Formula & Symmetry & System & Theory & Remark & Result \\
\hline
clean (010) face of orthorhombic NiSi (Pnma, shortest axis b) & - & Si atom (bonded to O and 3 C) of intact adsorbed SiMe3(OMe), coverage 0.89 per nm² & PBEsol ΔSCF on r2SCAN+rVV10 geometries & its lab check passed, but had no case like this; the thin slab distorts; the surface is metastable, as it has a lower form; the hole is probably overscreened in this small cell & Si 2p3/2 core-level binding energy (CLBE, Fermi-level reference, aligned to one measured peak) 102.03 eV; E$_B$(Si 2p3/2) − E$_B$(substrate Si 2p3/2) 2.26 eV \\
Si(OH)$_3$-OAs(OH)$_2$ + OH⁻ reaction in water (Si–O cleavage, cluster model of arsenic-doped oxide) & - & 3 further explicit waters, etchant at 1 mol/L, associative path & B3LYP-D4/C-PCM & this method missed its lab check & ΔG at 25 °C from the lower to the upper of the two points defining the ωB97M-V barrier 61.9 kJ/mol \\
amorphous Ta$_2$O$_5$ surface with an OH density of 4.7 nm⁻² & - & MoCl5 adsorbed on a full inhibitor layer of aniline (bound by aniline + OH* → C6H6N* + H2O; 3.9 per nm²), 1.27 nm² cell, gas at 10 Pa & transition-state theory on r2SCAN+rVV10 & not checked against measurements; its electronic state is in doubt; one patch of a glass that a learned potential made; the adsorbed precursor is ionized, so this holds only at about one per cell; the slab has a lower form; with estimated vibrations & log10 of the equilibrium fractional coverage by the intact molecule at 400 °C, ignoring reactions -6.4 \\
YAl & Pm$\bar{3}$m & r2SCAN structure & DFT-HSE06 & - & mean Fermi velocity v$_F$ 7.48 ×10⁵ m/s \\